| formula | symmetry | case | experiment | method | formation energy [eV atom⁻¹] |
|---|---|---|---|---|---|
| Zn3In2O6 | P1 | - | - | r²SCAN | -1.7 |
| Au₂CaCd₅ | Immm, orthorhombic | - | - | r²SCAN | -0.3 |
| ZrTa3C | Pnma | - | - | r²SCAN | -0.1 |
| Rh₂SiSr₂ | C2/c, monoclinic | - | - | r²SCAN | -0.6 |
| Sc2CF2 | P-3m1 | - | - | r²SCAN+rVV10 | -2.7 |
| Ag₂CdS₄Sn | Pm, monoclinic | - | Ag2CdS4Sn (phase not stated): formation enthalpy = -383.3 kJ/mol, or -0.4966 eV/atom (298 K) | r²SCAN+rVV10 | -0.4 |
| Al₈C₃₁Ti₂₄ | P4/mmm, tetragonal | ISPIN = 1 | - | r²SCAN | -0.6 |
| CdO₆Pb₂Te | C2/c, monoclinic | - | - | HSE06 | -1.1 |
| SeSi₂ | Cmcm, orthorhombic | - | - | r²SCAN+rVV10 | -0.2 |
| F₆PtZn | R3̄, rhombohedral | - | - | r²SCAN | -2.0 |
| BiNi₂Te | P6̄m2, hexagonal | - | - | r²SCAN+rVV10 | -0.1 |
| La17CrSn6O36 | P1 | - | - | r²SCAN | -3.1 |
| PdAlSn | F-43m | - | - | r²SCAN | -0.5 |
| Al₄Tb | Imma, orthorhombic | - | - | r²SCAN | -0.4 |
| half-Heusler yttrium platinum antimonide | - | - | - | r²SCANh | -1.4 |
| bismuth manganite | C2/c, monoclinic | - | - | r²SCAN+U | -1.7 |
| GaIn₈Te₁₆Y₇ | R3̄m, rhombohedral | - | - | HSEsol | -1.0 |
| ordered NbGa₁.₅Al₁.₅ | P4̄m2, tetragonal | - | - | r²SCAN | -0.4 |
| ScSi₅Sn₁₈Zr₃₀ | R3̄m, rhombohedral | - | - | r²SCAN | -0.7 |
| Al₄Mo₂Sc | I4/mmm, tetragonal | - | - | r²SCAN | -0.4 |
| Co₃Mg₂Si | R3̄m, rhombohedral | - | - | PBEsol | -0.3 |
| GaLi₂Rh | F4̄3m, cubic | - | - | r²SCAN | -0.5 |
| BiTe₂Y₃ | C2/m, monoclinic | - | - | r²SCAN | -1.4 |
| Li17IrTa18O36 | P-3m1 | - | - | r²SCAN | -2.5 |
| Ir₄Ru₅ | I4/mmm, tetragonal | - | - | r²SCAN | 0.0 |
| Ba₄O₁₀Ti₃ | Fmm2, orthorhombic | - | - | r²SCAN | -3.4 |
| SSeSi | P2₁/c, monoclinic | - | - | r²SCAN+rVV10 | -0.6 |
| AsRuTi | Ima2, orthorhombic | - | - | r²SCAN | -0.8 |
| AgGeAsSe | R3m | - | - | r²SCAN | -0.1 |
| CrMo17N36 | R3m | - | - | r²SCAN | -0.4 |
| ordered MoTe₁.₅Se₀.₅ | P2₁/m, monoclinic | - | - | r²SCAN+rVV10 | -0.4 |
| Hf₅Sc₅Si₆ | Amm2, orthorhombic | - | - | r²SCAN | -0.8 |